Computed values

CaZnSn (P63/mmc, #194) was studied in GGA-PBEsol, where its mean density of states in a window of roughly ±0.2 eV centred on EF equals 0.228 states/eV per atom, its direction-averaged Drude plasma frequency equals 3.093 eV, its ab-plane unscreened plasma frequency equals 3.232 eV, its Drude ħω_p (c-axis component) equals 2.796 eV, its (ρλ)_avg over directions equals 36.86 10⁻¹⁶ Ω m² and its ρλ perpendicular to the c-axis equals 34.61 10⁻¹⁶ Ω m².
Zr3Ti3Ge2As (P-62m, #189) (+2% biaxial strain in the (0001) plane) was studied in HSE, where its mean density of states in a window of roughly ±0.2 eV centred on EF equals 0.279 states/eV per atom and its direction-averaged in-plane stress σip (positive for tension) equals 4.048 GPa.
Within r²SCAN, SrZnInAl2 (Imm2, #44) is found to have a mean density of states in a window of roughly ±0.2 eV centred on EF of 0.208 states/eV per atom, a direction-averaged Drude plasma frequency of 4.584 eV and a (ρλ)_avg over directions of 23.06 10⁻¹⁶ Ω m².
Within LDA, L12 TiNi3 (remark: doubtful: the average over energy may be far from the value at the Fermi level itself, and can even change the other way) is found to have a mean density of states in a window of roughly ±0.2 eV centred on EF of 0.458 states/eV per atom and an average vF of 2.001 10⁵ m/s.